First-principles data

With DFT (PBEsol), we obtain for Eu2MgZnAl6 [C222] (+3% biaxial strain in the (100) plane) a spin polarization around the Fermi energy of 68.84 %, a largest single-site spin moment (m_max) of 6.812 μ_B, an E_strained − E_unstrained of 15.24 meV/atom and an average in-plane stress (tensile positive) of 3.769 GPa.

Calculations on V2Sn3S6Se4 [P3m1] with SCAN+rVV10 yield a spin polarization around the Fermi energy of 66.04 % and a largest single-site spin moment (m_max) of 1.430 μ_B.

Calculations on Tl4RuO4 [C2/m, No. 12] with r2SCAN meta-GGA (remark: doubtful) yield a spin polarization around the Fermi energy of 89.36 %.

With r2SCAN meta-GGA, we obtain for Ta2Co3NiSi4 [P-4m2, No. 115] a spin polarization around the Fermi energy of -19.74 %, a largest single-site spin moment (m_max) of 0.728 μ_B and an orbital magnetic moment μ_L of the most magnetic species of 0.015 μ_B.

With r2SCAN+rVV10, we obtain for RhCo2Cu2Al [Imm2, No. 44] a spin polarization around the Fermi energy of -53.15 % and a largest single-site spin moment (m_max) of 1.938 μ_B.

Calculations on ScTi4In5 [P4/mmm, No. 123] with DFT (PBEsol) yield a spin polarization around the Fermi energy of 7.81 % and a largest single-site spin moment (m_max) of 0.387 μ_B.

Calculations on Cs2NaVI6 [P-3m1, No. 164] (+4.5% shear deformation between [1-100] and [0001]) with MS0 yield a spin polarization around the Fermi energy of 99.97 % and a largest single-site spin moment (m_max) of 2.017 μ_B.

Calculations on Mn7Pb [Fm-3m, No. 225] (cell parameters taken from Mn7Ge) with r2SCAN meta-GGA yield a spin polarization around the Fermi energy of -52.32 % and a largest single-site spin moment (m_max) of 3.778 μ_B.

With r2SCAN meta-GGA, we obtain for FeRu5Si4 [P4/mmm, No. 123] (remark: not the ground state) a spin polarization around the Fermi energy of -5.90 %, a G_VRH of 105.5 GPa, a polycrystalline Young's modulus (Hill) of 279.9 GPa, a C11 of 494.4 GPa, a C12 of 153.4 GPa and a C13 of 163.7 GPa.

With r2SCAN meta-GGA, we obtain for AgCeCu2 [P6_3/mmc, No. 194] (remark: doubtful) a spin polarization around the Fermi energy of 65.05 %.

Calculations on EuHg [Pm-3m] (started as Pnma) with HSE06 hybrid DFT yield a spin polarization around the Fermi energy of 0.03 % and a largest single-site spin moment (m_max) of 7.032 μ_B.

Calculations on TaNi7 [Fm-3m] (+1.5% uniaxial strain along [110]) with r2SCAN meta-GGA (remark: doubtful) yield a spin polarization around the Fermi energy of -77.39 %, a largest single-site spin moment (m_max) of 0.990 μ_B, an E_strained − E_unstrained of 1.732 meV/atom and a uniaxial stress σ (positive in tension) of 3.409 GPa.

Calculations on NdZnAl [P-62m, No. 189] with r2SCAN meta-GGA yield a spin polarization around the Fermi energy of 54.45 % and a largest single-site spin moment (m_max) of 3.042 μ_B.

With HISS, we obtain for UCo5Si3 [P4/mmm] (+2.25% biaxial strain in the (001) plane, other dimensions held) a spin polarization around the Fermi energy of -23.26 %.

With TM, we obtain for SmAuO3 [Pm-3m, No. 221] a spin polarization around the Fermi energy of 91.47 % and a largest single-site spin moment (m_max) of 5.266 μ_B.

With DFT (PBEsol), we obtain for CuAl2-type FeGe2 (+1% uniaxial strain parallel to [100]) a spin polarization around the Fermi energy of -23.09 %, a largest single-site spin moment (m_max) of 1.190 μ_B, an E_strained − E_unstrained of 1.142 meV/atom and a uniaxial stress σ (positive in tension) of 2.750 GPa. In experiments on unstrained FeGe2 (I4/mcm), the ordered moment is 1 μB (for Fe, 4.2 K, approximate).